First-principles data

Formula	Symmetry	Case	Theory	Remark	Result
Si3Te4	R-3m	-	rVV10	without LO-TO splitting	ω_max(Γ) 292 cm⁻¹
intermetallic Y2TiIn2	Immm	fixed Y2ScIn2 cell	HSEsol	-	electronic DOS in a window of about ±0.2 eV centered on the Fermi energy 0.418 states/eV per atom; spin polarization ratio near the Fermi energy 26.31 %; maximum local spin moment 1.536 Bohr magnetons
beryllium cadmium sulfide (BeCd3S4)	I-42m	-	r2SCAN meta-GGA	-	crystallographic density Dx 4.466 g cm⁻³; mean nearest-neighbour (NN) spacing 2.288 Å; unit-cell parameter a 5.633 Å; cell parameter along the c axis 11.12 Å; mean first-shell distance ⟨R⟩ for the S site 2.135 Å
intermetallic Hf2Al	Amm2	-	r2SCAN+D3(BJ)	-	volume per atom 19.9 Å³ per atom